First-principles data

crystal, space group, theory, interband ε2 (0.5 eV), interband ε2 (0.75 eV), interband ε2 (1 eV), interband ε2 (1.25 eV), interband ε2 (1.5 eV), interband ε2 (2 eV)
monoclinic Sc₄Au₂In₅, P2/m, DFT (r2SCAN), 83, 53, 38, 27, 21, 17